Calculated properties

[PBEsol] I2PdTe, sulfur atom occupying an iodine lattice site (SI) (2-fold site) in a sheet, 12.5% S (remark: doubtful): work function Φ = 5.71 eV
[r²SCAN] CN2Zn in I-42d, gallium atom occupying a zinc lattice site (GaZn), 1 in 12: net spin magnetic moment per cell = 1 Bohr magnetons, maximum site-projected spin moment = 0.192 Bohr magnetons
[SOGGA] Pd2AuCu3 in P4/mmm, (110) surface, 6.4 Å film (remark: doubtful: it includes the strain energy of another functional's geometry): γ_surf = 1.69 J/m²
[MS1] MnFe intermetallic in R-3m, (11-20) surface plane, 6.1 Å film (remark: doubtful: it includes the strain energy of another functional's geometry): γ_surf = 2.77 J/m²
[MACE-MPA-0 (machine-learned potential)] CClO2Pb in C2/m, phosphorus atom occupying a carbon lattice site (PC), 1 in 8 (remark: doubtful: the cell's symmetry or starting geometry may have kept it from a lower structure): energy of substitution = -0.08 eV
[PBEsol] FeCoGaSi in F-43m, (110) surface, 3.9 Å film: electronic density of states near the Fermi level (within about 0.2 eV) = 1.129 states/eV per atom, degree of spin polarisation around EF = -55.42 %, maximum site-projected spin moment = 1.844 Bohr magnetons
[LDA] MoPt3Cu2 intermetallic in P4/mmm: electronic density of states near the Fermi level (within about 0.4 eV) = 0.677 states/eV per atom
[PET-OMat-S (machine-learned potential)] V3AgS6 (vanadium silver sulfide) in R-3: elastic stiffness coefficient c44 = 5.23 GPa, Poisson's ratio from the Hill-averaged bulk and shear moduli = 0.322
[HSE06] Mg5PdIn2 intermetallic in I4/mmm: electronic density of states near the Fermi level (within about 0.4 eV) = 0.357 states/eV per atom
[HSE06+D3(BJ)] NbWSSe3 in Pmn21, sheet, 3 layers (remark: doubtful): work function Φ = 5.71 eV
[rev-vdW-DF2] Pb4SSe4Sn(110) surface in C2/m, 8.1 Å film (remark: doubtful: it includes the strain energy of another functional's geometry): γ_surf = 0.52 J/m²
[rev-vdW-DF2] BaCaS2 (barium calcium sulfide) in P63/mmc, yttrium atom occupying a calcium lattice site (YCa), 1 in 8 (remark: doubtful: it includes the strain energy of another functional's geometry): energy of substitution = 0.16 eV
[PET-MAD-S 1.6+D3(BJ) (machine-learned potential)] STeW in R3m, two-dimensional structure, 1 layer: cleaving energy = 0.42 J/m²
[r2SCAN+D3(BJ)-ATM] BaF4H2O2Te in Pmn21: cell volume per atom = 13.5 Å^3/atom
[PBEsol] RhPdGa in I4mm: cell volume per atom = 13.9 Å^3/atom
[r²SCAN] C2Nb4SSn(11-20) surface in P-6m2, 6.5 Å film: γ_surf = 2.09 J/m²
[SevenNet-l3i5 (machine-learned potential)] Sr2HfPt4Ge3 (strontium hafnium platinum germanide) in C222, gold atom occupying a platinum lattice site (AuPt) (site 1 of 3), 1 in 12: energy of substitution = 0.67 eV
[LDA] Ga3In3S2Te4 in Cm, phosphorus atom occupying a sulfur lattice site (PS) (site 1 of 2), 1 in 6 (remark: doubtful: it includes the strain energy of another functional's geometry): energy of substitution = 1.68 eV
[r²SCAN] MgHg4Se5 (magnesium mercury selenide) in I-4m2, (100) surface plane, 8.7 Å film: theoretical minimum direct band gap = 1.024 eV
[r2SCAN+rVV10] L12 Rh3Ta in Pm-3m, lead atom occupying a rhodium lattice site (PbRh), 1 in 24: electronic density of states near the Fermi level (within about 0.4 eV) = 0.525 states/eV per atom
[r2SCAN+D3(BJ)] AgBaS2SeY in Cmcm, arsenic atom occupying a selenium lattice site (AsSe), 1 in 6 (remark: doubtful): net spin magnetic moment per cell = 0.967 Bohr magnetons, maximum site-projected spin moment = 0.244 Bohr magnetons
[r²SCAN] CaGe2O5 in P-1, tantalum atom occupying a calcium lattice site (TaCa), 1 in 4: theoretical widest DOS gap near the Fermi level EF = 1.906 eV, theoretical ε(lowest unoccupied) − ε(highest occupied) = 0.474 eV
[PET-OMAD-S (machine-learned potential)] Sc6InGa in P4/mmm, neutral Sc vacancy (next to 4 In and 8 Sc), 32-atom cell, from the pure elements: formation enthalpy = 1.59 eV
[PBEsol] TiPdNi4 in F-43m, neutral C interstitial, 24-atom cell: electronic density of states near the Fermi level (within about 0.4 eV) = 0.999 states/eV per atom
[HSEsol] ScAgTe2O8 in Cmmm, (010) surface, 7.1 Å film: E_vac − E_CBM = 5.71 eV
[r²SCAN] LaScPd6 intermetallic in P4/mmm, neutral scandium on the palladium site (ScPd) (next to 8 Pd and 4 Sc), 32-atom cell: average outward relaxation of the first-neighbor shell around the defect = 0.032 Å, maximum host-atom displacement = 0.204 Å
[PET-MAD-S 1.6 (machine-learned potential)] Ge3PbS8Se2Sn8Te2 in Cm: cell volume per atom = 26.9 Å^3/atom
[PBEsol] Hf2GaC (hafnium gallium carbide) in P63/mmc, (11-20) surface plane, 4.9 Å film: γ_surf = 2.48 J/m²
[r²SCAN] Hg4Mg2S2SeTe3 in P1 (remark: doubtful): directionally averaged hole effective mass (harmonic mean) = 0.155 mₑ
[SevenNet-0 (machine-learned potential)] Y2RuNi intermetallic in Fm-3m, (110) surface plane, 7.1 Å film: γ_surf = 1.07 J/m²
[PBEsol] ZrNi3Si2 (zirconium nickel silicide) in P6/mmm, molybdenum atom occupying a zirconium lattice site (MoZr), 1 in 6: electronic density of states near the Fermi level (within about 0.4 eV) = 0.763 states/eV per atom, net spin magnetic moment per cell = 0.001 Bohr magnetons, maximum site-projected spin moment = 0.000 Bohr magnetons
[r2SCAN-L] BaPt2P2 (barium platinum phosphide) in I4/mmm, neutral barium vacancy (VBa), 25-atom cell, from the pure elements (remark: doubtful: it includes the strain energy of another functional's geometry): formation enthalpy = 3.79 eV